First-principles data

r2SCAN+rVV10 gives polar orthorhombic (space group No. 29) ZrO2 with Ge on 6.25% of cation sites and uncompensated V_O on 3.12% of the O sublattice (mechanically free, single Zr30Ge2O62 SQS, monodomain, long axis as 1, polarization as 3, sign of P taken from the fluorite reference) (remark: not checked against measurements) an elastic stiffness constant C44 of 80 GPa, an elastic stiffness constant C55 of 75 GPa and an elastic stiffness constant C66 of 100 GPa.

r2SCAN on r2SCAN+rVV10 geometries predicts that the reaction Si-Si + HF → Si-F + H-Si of one molecule with one Si-Si bond in silicon-rich hydrogenated amorphous silicon nitride (SiN:H) with 13% H (modelled as Si52N56H16) (at one 2.6 Å bond picked for a low transition state, with the attacked Si bonded to 2 N and 2 Si, and the leaving Si to 1 N and 3 Si at angles of 109°, 112° and 126° to the bond) (remark: the same calculation in r2SCAN+rVV10 missed its lab check on reaction energies; the glass is a bond-switching model) has an energy change on reaction, starting from the free gas and the gas-free glass (negative when favoured) of -1.51 eV.

rev-vdW-DF2 gives Sc(C2H4)Br2(ads) → ScBr2(ads) + C2H4(ads) on mixed-terminated (Al/Sc) Al3Sc(111) (remark: this method puts whole depositions too far uphill) a ΔE of reaction with adsorbates at infinite separation of 0.03 eV.

PBEsol predicts that the Σ29(520) symmetric tilt grain boundary about the [001] axis in fcc Cu (remark: the same calculation in r2SCAN missed its lab check) has a specific grain boundary energy of 1.105 J m⁻².

r2SCAN predicts that a C atom occupying a Si lattice site in α-quartz SiO2 (P3221) (charge +1, C1 symmetry, local vibrational mode: the highest of 2) (remark: its lab check passed, but had no case like this) has a harmonic isotopic shift Δν relative to ¹²C on ¹³C labeling of the defect's C atom of -39.8 1/cm and a Δω_harm (¹⁶O → ¹⁸O at an O site 1.27 Å from the defect C) of -13.4 1/cm.

ωB97M-V//ωB97X-D3(BJ) predicts that the gas-phase dissociative electron attachment e⁻ + MoCl2(OMe) → MoCl(OMe)⁻ + Cl (remark: not checked against measurements) has a thermochemical threshold at 0 K of 2.81 eV.

HSE06 + Boltzmann transport with a constant relaxation time gives ZrBi (Cmcm) (r2SCAN-relaxed structure, a < b < c) (remark: the same calculation in r2SCAN missed its lab check on Hall coefficients for a constant mean free path) an ordinary Hall coefficient R0 at 295 K in a weak field parallel to a (negative for electron-like carriers) of -4.05 ×10⁻¹⁰ m³/C, a low-field ordinary Hall constant at 295 K for a field applied along the b direction (positive if hole-like) of 5.97 ×10⁻¹⁰ m³/C, a low-field ordinary Hall coefficient RH at 295 K for B ∥ c of 1.75 ×10⁻¹⁰ m³/C and an ordinary ⟨RH⟩ (295 K, B → 0, orientation average) of 1.23 ×10⁻¹⁰ m³/C.

r2SCAN predicts that an O atom (bonded to 4 In; 3.93 Å from the defect) at interstitial H (charge +1; as a hydroxyl; nearest metals In at 2.6 Å, In at 2.7 Å, Zn at 2.9 Å, In at 2.9 Å and In at 3.1 Å) in In-Ga-Zn oxide (amorphous, 3:1:1 metal atomic ratio) (remark: not checked against measurements; a learned potential made the glass; without the cell's charged background, about 0.2 eV higher per unit of positive charge; with the core hole its sign may differ) has an initial-state chemical shift of the O 1s binding energy from its mean in the defect-free film of -0.01 eV and an O 1s binding energy shift without final-state effects, relative to the same atom in the absence of the defect of 0.13 eV.

r2SCAN+rVV10 gives a wurtzite-phase AlN(0001) layer between two aluminum (111) contacts held at the same potential (8 cation planes thick, fcc Al strained to fit the film, abrupt single-domain model, polarized from bottom to top, with one N moved from the film's outermost layer into the electrode at the top interface, one per 58 Å², neutral cell, planes counted from the interface that the polarization points away from) (remark: not checked against measurements; an electrode reconstructed) a DOS at the Fermi level in cation layer 7 of 0.0068 per eV per cation and a DOS at the Fermi level in cation layer 8 of 0.043 per eV per cation.

detailed balance with unit sticking on optB88-vdW//rev-vdW-DF2 predicts that C2H4(ads) on Ti5Si3(0001) with Si/Ti termination (remark: the same calculation in rev-vdW-DF2 missed its lab check on binding energies; the program warned about an electronic state) has a log10(kd/s⁻¹) for desorption at 200 °C of -2.7, a log10(kd/s⁻¹) for desorption at 300 °C of 0.7 and a log10(kd/s⁻¹) for desorption at 400 °C of 3.1.

PBEsol gives the band of the bend of OH bonded to two Hf (the highest in wavenumber of 3 such; one mode per cell) at the reacting site before the step O-HfCl3* + H2O → O-HfCl2(OH)* + HCl (earlier: HfCl4 binds at O-H and loses Cl as HCl) on hydroxylated monoclinic HfO2(-111), with 2.3 terminal OH and 2.3 bridging OH per nm² (1.3 nm² cell) (remark: not checked against measurements; rough, from few k-points) an in-plane IR intensity per cell (x + y) of 230 km/mol.

LDA on r2SCAN+rVV10 geometries predicts that a free-standing brookite TiO2 nanosheet with (111) faces and 5 cation layers (pristine surface, indexed using lattice parameters 9.2, 5.4 and 5.1 Å) (remark: not checked against measurements) has a surface formation energy (mean of both faces) of 1.12 J m⁻² and an absolute value of the vacuum-level discontinuity across the film of 0.00 eV.